Computed values

With DFT-HSE06, we obtain for W on Hf's site next to interstitial H in HfZrO4 (Pc) (net spin 0 μB at charge +3 and 1 μB at charge +2) (remark: the pair isn't bound at some charges; such values missed their lab check) an E_rel (q = +3, from the q = +2 geometry) of 0.99 eV, a mean number of phonons emitted (Huang–Rhys factor) on relaxing in charge state +3 from the charge +2 geometry of 21, an effective mode energy in charge state +3, one-dimensional +3/+2 configuration coordinate of 39 meV, an E_rel (q = +2, from the q = +3 geometry) of 0.99 eV, a mean number of phonons emitted (Huang–Rhys factor) on relaxing in charge state +2 from the charge +3 geometry of 22 and an effective mode energy in charge state +2, one-dimensional +3/+2 configuration coordinate of 38 meV.
Calculations on Cl on N's site in wurtzite AlN (P63mc) (net spin 0 μB at charge 0 and 1 μB at charge -1) with DFT-r2SCAN (remark: such values missed their lab check) yield an E_rel (q = 0, from the q = -1 geometry) of 0.76 eV, a mean number of phonons emitted (Huang–Rhys factor) on relaxing in charge state 0 from the charge -1 geometry of 14, an effective mode energy in charge state 0, one-dimensional 0/-1 configuration coordinate of 46 meV, an E_rel (q = -1, from the q = 0 geometry) of 0.69 eV, a mean number of phonons emitted (Huang–Rhys factor) on relaxing in charge state -1 from the charge 0 geometry of 12 and an effective mode energy in charge state -1, one-dimensional 0/-1 configuration coordinate of 47 meV.